Formula, Space group, Case, Functional, Result
LiFeP, "P4/nmm, tetragonal", "neutral phosphorus vacancy (V_{P}), supercell size: 24 atoms", DFT-LDA, density of states within about 0.4 eV of the Fermi level 0.581 states/eV per atom; spin polarisation near the Fermi level -30.41 %; net spin moment of the cell 5.333 μB; largest spin moment on one atom 1.401 μB
NbPBr, P-6m2, "neutral Nb vacancy (next to 6 Br), under -0.75% of biaxial strain in the (0001) plane, 24-atom cell", DFT-LDA, density of states within about 0.4 eV of the Fermi level 0.616 states/eV per atom